First-principles data

Q: What does PBEsol on r²SCAN geometries give for the model's 5 Mo atoms bonded to ten Mo and one O in the electrode in a stack of a-SiO2 between two Mo(110) contacts (1.8 extra O/nm²) (remark: atoms' shifts narrowly missed their lab check; one small model of the interface; the stack has a lower, rebuilt form)?
A: The mean initial-state Mo 3d binding energy shift relative to the electrode-interior average is 0.09 eV, the lower end of the range of initial-state Mo 3d XPS shifts relative to the mean line within the electrode is -0.02 eV and the highest Mo 3d binding energy shift in the initial-state approximation, relative to the average binding energy in the electrode interior is 0.30 eV.

Task: estimate the PBEsol on r²SCAN geometries result for the model's 4 Mo atoms bonded to eight Mo and one O in the electrode in a stack of a-Al2O3 between two Mo(110) contacts (6.2 extra O/nm²) (remark: atoms' shifts narrowly missed their lab check; one small model of the interface; the stack has a lower, rebuilt form).
Answer: mean initial-state Mo 3d binding energy shift relative to the electrode-interior average 0.06 eV, lower end of the range of initial-state Mo 3d XPS shifts relative to the mean line within the electrode 0.01 eV and highest Mo 3d binding energy shift in the initial-state approximation, relative to the average binding energy in the electrode interior 0.10 eV